Within r2SCAN, rhombohedral LiGdPb3Bi3 (space group R-3m) is found to have a maximum on-site magnetic moment of 7.19 μB, a magnetization of 0.00 T, an abs((N_↑ − N_↓)/(N_↑ + N_↓)) at EF of 0.0 % and a ferromagnetic stabilization energy relative to the lowest competing magnetic order of -16 meV per magnetic atom.